Calculated properties

C2 Mo7 in Pmma, No. 51, spin-unpolarized | r²SCAN | ΔE_f: -0.01 eV per atom
SrPdBi2 in P21/m, no spin | r²SCAN | ΔE_f: -0.65 eV per atom
Al3 Cd1 Sb5 in P2₁, No. 4 | r²SCAN+rVV10 | ΔE_f: -0.16 eV per atom
Co4 Ga1 Pt4 in I4/mmm, No. 139 | r²SCAN | ΔE_f: -0.17 eV per atom
Mg2In3CrS8 in R-3m | r²SCAN | ΔE_f: -1.08 eV per atom
Co1 Na2 Ni1 O4 in P2/m, No. 10 | r²SCAN | ΔE_f: -1.49 eV per atom
Ga2 S5 Si1 in C222₁, No. 20 | r²SCAN+rVV10 | ΔE_f: -0.78 eV per atom
K5 Te12 Ti6 in Cm, No. 8 | r²SCAN+rVV10 | ΔE_f: -1.01 eV per atom
Be2 O4 V1 in Cmce, No. 64 | r²SCAN+U | ΔE_f: -2.65 eV per atom
Au1 F3 in P-1, No. 2, spin-unpolarized | r²SCAN+rVV10 | ΔE_f: -1.16 eV per atom [measured: Au1 F3 (P6122): formation enthalpy -363.6 kJ/mol (single crystal, 298 K)]
rock salt TiN | r²SCAN | ΔE_f: -1.95 eV per atom [measured: formation enthalpy -80.5 kcal/mol (face-centred cubic)]
GeRu2O6 in P-421m, no spin | r²SCAN | ΔE_f: -1.39 eV per atom
N4 Sr4 Zr1 in P-1, No. 2, spin-unpolarized | r²SCAN | ΔE_f: -1.13 eV per atom
Ag3 Ga1 I4 in Cmcm, No. 63 | r²SCAN | ΔE_f: -0.33 eV per atom
CuAl2PN4 in I-42m | r²SCAN | ΔE_f: -1.00 eV per atom
Mo2 S5 in P3m1, No. 156 | r²SCAN+rVV10 | ΔE_f: -0.83 eV per atom
B16 Fe5 N16 Ni1 S6 in C2, No. 5 | r²SCAN | ΔE_f: -1.13 eV per atom
Co3 Nb1 P2 in P2₁/m, No. 11 | r²SCAN+rVV10 | ΔE_f: -0.70 eV per atom
Mg1 Ru3 Sb3 in P2₁/c, No. 14 | r²SCAN+rVV10 | ΔE_f: -0.17 eV per atom
B4 Cl1 I1 O8 Pr2 in P1, No. 1 | r²SCAN+rVV10 | ΔE_f: -2.84 eV per atom
Ba5CAs2 in P21 | r²SCAN | ΔE_f: -0.88 eV per atom
Ge1 Mg1 Ni2 O5 in Imma, No. 74 | r²SCAN+U | ΔE_f: -1.89 eV per atom
Ga1 N2 Sc1 in P2/m, No. 10 | r²SCAN | ΔE_f: -1.11 eV per atom
Ba1 In1 N5 Nb2 in Pna2₁, No. 33 | r²SCAN+rVV10 | ΔE_f: -0.96 eV per atom